First-principles data

Compound & Symmetry & Case & Functional & Remark & Result \\
\hline
CsScF4 & No. 189 & - & DFT-r2SCAN & - & weighted surface energy of the Wulff shape 0.26 J/m^2; relative area of the most exposed facet family in the Wulff construction 65 %; flatness of the Wulff polyhedron 1; Wadell sphericity of the Wulff polyhedron 0.89 \\
Bi$_2$Sb$_2$Te$_3$ & R-3m, no. 166 & - & r2SCAN+D4 & - & weighted surface energy of the Wulff shape 0.29 J/m^2; relative area of the most exposed facet family in the Wulff construction 48 %; flatness of the Wulff polyhedron 2.44; elongation of the equilibrium morphology 1; formation energy of a 5 nm nanoparticle -0.082 eV per atom \\
MoO$_3$ & C2, no. 5 & - & DFT-r2SCAN & - & weighted surface energy of the Wulff shape 0.16 J/m^2; relative area of the most exposed facet family in the Wulff construction 45 %; flatness of the Wulff polyhedron 1.42; formation energy of a 5 nm nanoparticle -1.983 eV per atom \\
Pb$_{12}$O$_{17}$ & P2/m, no. 10 & - & DFT-r2SCAN & - & weighted surface energy of the Wulff shape 0.33 J/m^2; relative area of the most exposed facet family in the Wulff construction 40 %; flatness of the Wulff polyhedron 1.17; elongation of the equilibrium morphology 2.37; Wadell sphericity of the Wulff polyhedron 0.77; formation energy of a 5 nm nanoparticle -1.063 eV per atom \\
Ir & - & - & DFT-PBEsol & - & weighted surface energy of the Wulff shape 2.83 J/m^2; flatness of the Wulff polyhedron 1; elongation of the equilibrium morphology 1; Wadell sphericity of the Wulff polyhedron 0.91; formation energy of a 5 nm nanoparticle 0.326 eV per atom \\
In$_8$As$_6$Te$_3$ & P31m, no. 157 & - & r2SCAN+rVV10 & - & weighted surface energy of the Wulff shape 0.36 J/m^2; relative area of the most exposed facet family in the Wulff construction 58 %; flatness of the Wulff polyhedron 2.5; elongation of the equilibrium morphology 1; formation energy of a 5 nm nanoparticle -0.236 eV per atom \\
Zr$_3$Pb$_2$B$_4$ & P-3m1, no. 164 & - & r2SCAN+rVV10 & - & weighted surface energy of the Wulff shape 0.89 J/m^2; relative area of the most exposed facet family in the Wulff construction 70 %; flatness of the Wulff polyhedron 4.34; elongation of the equilibrium morphology 1; Wadell sphericity of the Wulff polyhedron 0.65; formation energy of a 5 nm nanoparticle -0.569 eV per atom \\
hexagonal Gd2O3 & P-3m1 & - & DFT-r2SCAN & - & weighted surface energy of the Wulff shape 1.00 J/m^2; relative area of the most exposed facet family in the Wulff construction 62 %; flatness of the Wulff polyhedron 1.12; elongation of the equilibrium morphology 1; Wadell sphericity of the Wulff polyhedron 0.90; formation energy of a 5 nm nanoparticle -3.574 eV per atom \\
TiRe24Ga4 & I-43m & face: (1 0 0) & DFT-r2SCAN & - & weighted surface energy of the Wulff shape 2.73 J/m^2; relative area of the most exposed facet family in the Wulff construction 54 %; flatness of the Wulff polyhedron 1; elongation of the equilibrium morphology 1; Wadell sphericity of the Wulff polyhedron 0.94; formation energy of a 5 nm nanoparticle 0.292 eV per atom \\
K$_2$H$_2$C(CO$_3$) & Cmcm, no. 63 & - & r2SCAN+rVV10 & with most of the surface rearranged & weighted surface energy of the Wulff shape 0.36 J/m^2; relative area of the most exposed facet family in the Wulff construction 46 %; flatness of the Wulff polyhedron 1.19; elongation of the equilibrium morphology 1.05; Wadell sphericity of the Wulff polyhedron 0.87; formation energy of a 5 nm nanoparticle -1.273 eV per atom \\
NaBa$_2$La$_2$Zn$_{12}$ & I4/mmm, no. 139 & - & DFT-r2SCAN & - & weighted surface energy of the Wulff shape 0.48 J/m^2; relative area of the most exposed facet family in the Wulff construction 60 %; flatness of the Wulff polyhedron 3.03; elongation of the equilibrium morphology 1; Wadell sphericity of the Wulff polyhedron 0.76; formation energy of a 5 nm nanoparticle -0.178 eV per atom \\
Li$_2$Sc$_2$Hf$_3$N$_6$ & R-3m, no. 166 & - & DFT-r2SCAN & - & weighted surface energy of the Wulff shape 0.81 J/m^2; relative area of the most exposed facet family in the Wulff construction 62 %; flatness of the Wulff polyhedron 3.77; elongation of the equilibrium morphology 1; Wadell sphericity of the Wulff polyhedron 0.65; formation energy of a 5 nm nanoparticle -1.714 eV per atom \\